Calculated properties

Crystal & Space group & lab value & Theory & E_form [eV/atom] \\
\hline
Ba2CuReN4 & P21/m & - & DFT-r2SCAN & -0.79 \\
cubic Laves phase PrNi2 & - & - & DFT-r2SCAN & -0.23 \\
Cu2ZnTiTe4 & I-42m & - & HSE06+D3 & -0.32 \\
orthorhombic Nb2Zn3Al3 & Pmmm & - & DFT-PBEsol & -0.30 \\
monoclinic LiAlW2Si3N8 & P21/m & - & DFT-r2SCAN & -1.13 \\
monoclinic AlMoO3 & Cm & - & DFT-HSE06 & -2.36 \\
tetragonal CaPt2Si2 & I4/mmm & - & DFT-r2SCAN & -0.93 \\
15R-zinc sulphide & - & ZnS (β, F-43m): formation enthalpy = -203 kJ/mol & r2SCANh & -1.02 \\
body-centered cubic gold & - & - & DFT-r2SCAN & 0.02 \\
rhombohedral Ca2Fe3Sb(PO4)6 & R3 & - & r2SCAN+U & -2.44 \\
tetragonal TiTa2O6 & P42/mnm & - & DFT-r2SCAN & -3.04 \\
monoclinic Ba2SrC4N2 & P21/c & - & DFT-r2SCAN & -0.57 \\
orthorhombic W3Te2S4 & Fmm2 & - & r2SCAN+rVV10 & -0.62 \\
rhombohedral mercury titanate & R-3 & - & r2SCAN+rVV10 & -2.16 \\
orthorhombic ZnGa2As2S & Imm2 & - & DFT-r2SCAN & -0.58 \\
tetragonal CaSnBi2 & I-42d & - & DFT-r2SCAN & -0.25 \\
HgZn4Te5 & Cmc21 & - & r2SCAN+rVV10 & -0.45 \\
Ag3In8Ga & C2 & - & DFT-PBEsol & -0.03 \\
tetragonal Mg2SiTe4 & I-4 & - & DFT-r2SCAN & -0.61 \\
K5CuO2(O2) & Cc & - & r2SCAN+U & -1.18 \\
trigonal In8SbP7 & P3m1 & - & r2SCAN+rVV10 & -0.31 \\
MnCoNi6 & P4/mmm & - & DFT-r2SCAN & -0.10 \\
tetragonal lithium iodide & P4/nmm & LiI (Fm-3m): formation enthalpy = -270.41 kJ/mol (298.15 K) & r2SCAN+D4 & -1.36 \\
orthorhombic bismuth arsenide & Pnma & - & r2SCAN+rVV10 & 0.00 \\